Computed values

[r2SCAN meta-GGA] Cu2YErO4 (P-3m1): E_f = -2.62 eV per atom
[r2SCAN meta-GGA] antiperovskite InLu3N (Pm-3m): real dielectric function ε_1(633 nm) = 10, dielectric loss factor ε″ at 633 nm wavelength = 23